DFT results

Task: estimate the PBEsol at r2SCAN's lattice result for As on N's site next to P on N's site in wurtzite GaN in P63mc (charge 0, C1 symmetry).
Answer: mean distance from P to 4 Ga neighbours (for the defect's P) 2.200 Å